{"compound": "ThCe2B6C3", "space_group": "#166", "method": "r2SCAN", "rigidity modulus [GPa]": 130, "Young's modulus (Y) [GPa]": 312}